Computed values

| formula | symmetry | system | functional | remark | result |
|---|---|---|---|---|---|
| GeSi3 | P-4m2 | Ca on Ge's site, an ordered alloy | HSE06 | a charge may not be stable; may be too deep; this method missed its lab check | (-1/-2) charge transition level above the VBM 0.77 eV; (-1/-2) charge transition level below the CBM 0.15 eV |
| α-Al2O3 | - | Mo at the Al position, in its lowest form at each charge | DD-r2SCAN | not checked against measurements | (0/-1) charge transition level above the VBM 7.94 eV; dε(0/-1)/dP, referenced to the VBM 11 meV/GPa; d[E_C − ε(0/-1)]/dP 39 meV/GPa |